Computed values

Calculations on Cu2InGaTe4 (I-4) with AMSET without the carriers' screening of phonons (r²SCAN's bands fitted to HSE06's, with spin-orbit coupling) yield a POP share of the total hole scattering rate at 600 K (pure crystal) of 90 %, a best-to-worst-axis S²σ ratio at 600 K from AMSET, at the hole concentration that maximises the best-axis S²σ of 1.0, a maximum p-type power factor along the best axis at 600 K from AMSET of 27.4 μW/(cm K²), a p-type conductivity at p = 10¹⁹ cm⁻³ and 600 K (AMSET) of 116 S/cm and an AMSET-calculated mobility at 600 K for a hole concentration of 10¹⁹ cm⁻³ of 72 cm² V⁻¹ s⁻¹.

With AMSET without the carriers' screening of phonons (r²SCAN's bands fitted to HSE06's, with spin-orbit coupling), we obtain for tetragonal SnMgTl$_2$Te$_4$ (#121) a POP share of the total hole scattering rate at 600 K (pure crystal) of 95 %, a best-to-worst-axis S²σ ratio at 600 K from AMSET, at the hole concentration that maximises the best-axis S²σ of 2.3, a maximum p-type power factor along the best axis at 600 K from AMSET of 4.4 μW/(cm K²), a p-type conductivity at p = 10¹⁹ cm⁻³ and 600 K (AMSET) of 24 S/cm and an AMSET-calculated mobility at 600 K for a hole concentration of 10¹⁹ cm⁻³ of 15 cm² V⁻¹ s⁻¹.

With AMSET without the carriers' screening of phonons (r²SCAN's bands fitted to HSE06's, with spin-orbit coupling), we obtain for cubic Cd$_4$Te$_3$Se (#215) a POP share of the total hole scattering rate at 600 K (pure crystal) of 94 %, a best-to-worst-axis S²σ ratio at 600 K from AMSET, at the hole concentration that maximises the best-axis S²σ of 1.0, a maximum p-type power factor along the best axis at 600 K from AMSET of 10.0 μW/(cm K²), a p-type conductivity at p = 10¹⁹ cm⁻³ and 600 K (AMSET) of 28 S/cm and an AMSET-calculated mobility at 600 K for a hole concentration of 10¹⁹ cm⁻³ of 18 cm² V⁻¹ s⁻¹.

With AMSET without the carriers' screening of phonons (r²SCAN's bands fitted to HSE06's, with spin-orbit coupling), we obtain for orthorhombic bismuth selenide (#62) a POP share of the total hole scattering rate at 600 K (pure crystal) of 92 %, a best-to-worst-axis S²σ ratio at 600 K from AMSET, at the hole concentration that maximises the best-axis S²σ of 5.8, a maximum p-type power factor along the best axis at 600 K from AMSET of 13.6 μW/(cm K²), a p-type conductivity at p = 10¹⁹ cm⁻³ and 600 K (AMSET) of 5 S/cm and an AMSET-calculated mobility at 600 K for a hole concentration of 10¹⁹ cm⁻³ of 3 cm² V⁻¹ s⁻¹.